Simulation summary

[GGA-PBE] Fe3Pt2Co3 (space group P-4m2), +1% biaxial strain parallel to (001), zero out-of-plane strain: DOS within ~0.2 eV of EF = 0.995 states/eV per atom, spin polarization P close to the Fermi level = -64.23 %, largest local magnetic moment (spin contribution) = 2.829 Bohr magnetons, average in-plane normal stress (+ tensile, − compressive) = 4.060 GPa
[r²SCAN] Ti2CNb (space group R-3m), at a pressure of 2 GPa: DOS within ~0.2 eV of EF = 0.935 states/eV per atom, average vF = 2.955 10⁵ m/s
[revPBE] ordered CuTe0.5Se0.5 (space group P-6m2), biaxially strained by -3% in the (0001) plane: DOS within ~0.2 eV of EF = 0.633 states/eV per atom, strain-induced change in total energy = 8.309 meV per atom, average in-plane normal stress (+ tensile, − compressive) = -2.030 GPa
[rVV10] TiMoTe4 (space group P-6m2), sheared by +3% between the [11-20] and [0001] axes: DOS within ~0.2 eV of EF = 0.314 states/eV per atom, strain-induced change in total energy = 0.844 meV per atom, shear stress τ = 0.326 GPa
[DFT-LDA] ScIrSi3 (space group I4mm): DOS within ~0.2 eV of EF = 0.317 states/eV per atom
[WC] LuPd2 (space group I4/mmm): DOS within ~0.2 eV of EF = 0.589 states/eV per atom
[WC] Si3C (space group P-4m2), biaxially strained by +2.4% in the (001) plane: DOS within ~0.2 eV of EF = 0.081 states/eV per atom
[r²SCAN] ordered In0.375Al0.625 (space group P2/m) (remark: doubtful: the cells may differ in a second way, such as a distortion that only some of them made, so their differences needn't come from the stated change): DOS within ~0.2 eV of EF = 0.365 states/eV per atom
[DFT-LDA] AlBP2 (space group C2/m): DOS within ~0.2 eV of EF = 0.241 states/eV per atom
[r²SCAN] MgCuO2 (space group P-6m2), biaxially strained by +2% in the (0001) plane: DOS within ~0.2 eV of EF = 0.420 states/eV per atom, average vF = 2.839 10⁵ m/s, average in-plane normal stress (+ tensile, − compressive) = 4.361 GPa
[GGA-PBE] ZrTiSi2 (space group P21/m): DOS within ~0.2 eV of EF = 0.308 states/eV per atom
[GGA-PBEsol] SiMoN2 (space group R-3m): DOS within ~0.2 eV of EF = 0.320 states/eV per atom, average vF = 5.691 10⁵ m/s
[r²SCAN] LaRu2P2 (space group I4/mmm), biaxially strained by +2.4% in the (110) plane: DOS within ~0.2 eV of EF = 0.548 states/eV per atom, strain-induced change in total energy = 16.81 meV per atom, average in-plane normal stress (+ tensile, − compressive) = 6.090 GPa
[GGA-PBE] LaAsP2 (space group C2/m), biaxially strained by +1.5% in the (010) plane: DOS within ~0.2 eV of EF = 0.441 states/eV per atom, strain-induced change in total energy = 4.054 meV per atom, average in-plane normal stress (+ tensile, − compressive) = 1.923 GPa
[vdW-DF] ordered PdIn0.5Al1.5 (space group Fmm2): DOS within ~0.2 eV of EF = 0.420 states/eV per atom
[vdW-DF-cx] RuSi2 (space group Fm-3m): DOS within ~0.2 eV of EF = 0.758 states/eV per atom, average vF = 5.606 10⁵ m/s
[optB88-vdW] CrNbS4 (space group P-6m2) (remark: doubtful): DOS within ~0.2 eV of EF = 0.502 states/eV per atom
[PBEsol+SOC] V3BiSb (space group R-3m): DOS within ~0.2 eV of EF = 1.034 states/eV per atom
[GGA-PBEsol] WGeSi (space group I4mm): DOS within ~0.2 eV of EF = 0.175 states/eV per atom, average vF = 4.829 10⁵ m/s
[GGA-PBE] TiMoS3Se (space group P3m1), on the lattice of WMoS3Se: DOS within ~0.2 eV of EF = 0.274 states/eV per atom
[LDA (VWN)] iron palladium (space group R-3m): DOS within ~0.2 eV of EF = 0.935 states/eV per atom, average vF = 3.637 10⁵ m/s, spin polarization P close to the Fermi level = -68.94 %, largest local magnetic moment (spin contribution) = 2.918 Bohr magnetons [measured: FePd (CuAu (L1_0) type, ordered, P4/mmm): ordered moment = 2.9 μB (for Fe, extrapolated to 0 K, neutron diffraction and magnetization)]
[GGA-PBEsol] sulfur (space group Pm-3m): DOS within ~0.2 eV of EF = 0.439 states/eV per atom
[GGA-PBEsol] ZrTaWSi6 (space group P2), -0.75% [010] uniaxial strain: DOS within ~0.2 eV of EF = 0.305 states/eV per atom, strain-induced change in total energy = 1.135 meV per atom, axial stress under uniaxial loading (tensile positive) = -3.366 GPa
[r²SCAN] TaNiSi2 (space group P4/mmm): DOS within ~0.2 eV of EF = 0.565 states/eV per atom
[GGA-PBE] Sn (space group Ia-3): DOS within ~0.2 eV of EF = 0.292 states/eV per atom
[GGA-PBE] Sr2NbTiO6 (space group P4/mmm), biaxially strained by +1.5% in the (001) plane: DOS within ~0.2 eV of EF = 0.206 states/eV per atom
[GGA-PBE] NbTiN2 (space group R3m), on the lattice of HfTiN2: DOS within ~0.2 eV of EF = 0.591 states/eV per atom, average vF = 3.846 10⁵ m/s
[r2SCAN+rVV10] SnSbF (space group P-6m2), at a pressure of 8 GPa: DOS within ~0.2 eV of EF = 0.388 states/eV per atom, average vF = 8.125 10⁵ m/s
[GGA-PBEsol] ordered Sn0.5Ge0.5 (space group P2/c): DOS within ~0.2 eV of EF = 0.463 states/eV per atom
[rVV10] ordered Zr0.8Ti0.2N (space group C2/m): DOS within ~0.2 eV of EF = 0.389 states/eV per atom
[GGA-PBEsol] Li5In4 (space group P-3m1), +2.4% uniaxial strain along [11-20]: DOS within ~0.2 eV of EF = 0.170 states/eV per atom, strain-induced change in total energy = 1.888 meV per atom, axial stress under uniaxial loading (tensile positive) = 1.510 GPa
[optB88-vdW] AuAg7InSn (space group Pm), [001] axis strained by +1.6%, remaining dimensions unchanged: DOS within ~0.2 eV of EF = 0.309 states/eV per atom